According to optB88-vdW//rev-vdW-DF2, the reaction MoI4* → MoI3* + I* on Si-terminated tetragonal MoSi2(112) precovered with 4.0 N(CH3)2 per nm² (1.24 nm² cell) (remark: the same calculation in rev-vdW-DF2 missed its lab check on clean surfaces' barriers; the saddle has no imaginary mode on a rigid slab; the layer rearranges into a higher form than its reference, and a lower one may exist) has a TS energy vs. gas-phase reactant of 0.15 eV.